Calculated properties

When the reaction Al-N + NH3 → Al-NH2 + H-N of one molecule with one Al-N bond in Al3O3N (amorphous) (at one 2.04 Å bond picked for a low transition state, with the attacked Al bonded to 1 O and 3 N, and the leaving N to 4 Al at angles of 107°, 110° and 112° to the bond, in the product) is calculated with r²SCAN+rVV10 (remark: a learned potential made the glass; other bonds change too), the Bader charge on the attacked Al atom is 2.43 e, the Bader charge on the leaving N atom is -2.00 e, the atoms-in-molecules (AIM) net charge of the molecule's nitrogen is -1.72 e and the q_Bader(transferred H) is 0.38 e.
When the reaction Al-O + H2 → Al-H + H-O of one molecule with one Al-O bond in Al2SiO5 (amorphous) (before the molecule approaches the Al of one AlO4 unit, at a typical 1.74 Å bond whose leaving O is shared by 3 Al at 100° and 129° to it) is calculated with r²SCAN+rVV10 (remark: a learned potential made the glass), the Bader charge on the attacked Al atom is 2.49 e and the Bader charge on the leaving O atom is -1.66 e.
When the reaction Al-O + H2 → Al-H + H-O of one molecule with one Al-O bond in LaAlO3 (amorphous) (at one 1.78 Å bond picked for a low transition state, with the attacked Al bonded to 4 O, and the leaving O to 3 Al and 1 La at angles of 91°, 92° and 175° to the bond, before the molecule comes) is calculated with r²SCAN+rVV10 (remark: a learned potential made the glass), the Bader charge on the attacked Al atom is 2.47 e and the Bader charge on the leaving O atom is -1.65 e.